Crystal	Symmetry	Case	Functional	Energy difference ΔE with respect to the unstrained lattice [meV per atom]	Uniaxial normal stress (compression negative) [GPa]
AlInCuLiTe₄	I4̄	+3% uniaxial strain along [110]	r2SCAN	4.006	1.391
Hg₅CdTe₆	P3m1	-0.8% uniaxial strain along [0001]	LDA	0.349	-0.413